At the DD-PBE0 on HSE06 geometries level, Li on C's site in C in Fd-3m (charge -1, spin 1, about Cs symmetry, nucleus: C with 3 C at 1.49 Å and 1 Li at 1.81 Å, with the most spin, mean of 2 alike) shows an isotropic ¹³C hyperfine coupling constant of 59.7 MHz, a ¹³C anisotropic hyperfine parameter b (A∥ = a + 2b) of 27.0 MHz and a Voronoi spin population of the atom of 0.443 electrons.
According to PBEsol on HSE06 geometries, the complex formed by an interstitial N atom and a S-for-C substitution in 4H-SiC (4H polytype, charge 0, spin 1/2, on the hexagonal site of C, about C1 symmetry, nucleus: C with 4 Si at 1.84 to 1.88 Å, 1.84 Å from the atom with the most spin) (remark: this charge is never the stable one) has an isotropic ¹³C hyperfine coupling constant of 31.0 MHz, a ¹³C anisotropic hyperfine parameter b (A∥ = a + 2b) of 1.83 MHz and a Voronoi spin population of the atom of 0.033 electrons.